Re<sub>3</sub>KO<sub>2</sub>N<sub>4</sub> in Amm2 / HSE06 hybrid DFT / calculated smallest direct gap: 1.14 eV
FeCo3H in Pm-3m / DFT (PBE) / average volume per atom: 9.2 Å³ per atom
LuCoGeSi in Cmcm / r2SCAN meta-GGA / volumetric mass density: 8.64 g/cm3 / signed distance to the hull of all other phases (positive above): 35 meV per atom / atomization energy per atom: 5.06 eV atom⁻¹ / density of states at the Fermi level: 0.40 per eV per atom
BaSiB<sub>2</sub>O<sub>6</sub> in P2<sub>1</sub>/c / r2SCAN meta-GGA / volumetric mass density: 4.12 g/cm3 / atomization energy per atom: 6.52 eV atom⁻¹
MnRbN<sub>2</sub> in Fd-3m / r2SCAN meta-GGA / average volume per atom: 15.7 Å³ per atom
ZnGeF<sub>6</sub> in Pnn2 / HSE06 hybrid DFT / net magnetization: 0.00 μ_B/atom
AgFeO2 in I-42d / r2SCAN+U / maximum local moment m<sub>max</sub>: 3.70 Bohr magnetons / net magnetization: 0.00 T / energy of the lowest non-ferromagnetic order relative to the ferromagnetic state: -263 meV per magnetic atom
SrFe<sub>2</sub>O<sub>7</sub>B<sub>2</sub> in R-3 / r2SCAN+U / heat of formation: -2.40 eV atom⁻¹
YNaS<sub>4</sub> in P4/nbm, start: r²SCAN / G0W0@r2SCAN / minimum direct gap from r²SCAN-based G₀W₀: 3.16 eV / energy of the minimum direct gap above E<sub>g</sub> in r²SCAN-based G₀W₀: 0.65 eV
Al2PbAs2S in R3m / r2SCAN meta-GGA / volumetric mass density: 5.04 g/cm3 / signed distance to the hull of all other phases (positive above): 52 meV per atom / atomization energy per atom: 3.72 eV atom⁻¹
Li2SrAs2 in I4/mmm / HSEsol / net magnetization: 0.00 μ_B/atom
NiMg<sub>2</sub>KH<sub>8</sub> in P-3m1 / r2SCAN meta-GGA / maximum local moment m<sub>max</sub>: 0.20 Bohr magnetons / net magnetization: 0.03 T / unsigned degree of spin polarisation at E<sub>F</sub>: 1 % / energy of the lowest non-ferromagnetic order relative to the ferromagnetic state: 5 meV per magnetic atom